DFT results

r²SCAN+rVV10 gives a surface O atom (bonded to Hf, and to O of the adsorbate; 0.1 Å below the adsorbate-free surface's top heavy atom) beside intact adsorbed RuO4 on bare (001) surface of monoclinic HfO₂ (coverage 0.95 per nm²) (remark: the surface is metastable, as it has a lower form; a bond of the surface opens) a d(O–Hf) of 2.11 angstrom and a bond distance r(O–O) to the adsorbate of 1.43 angstrom.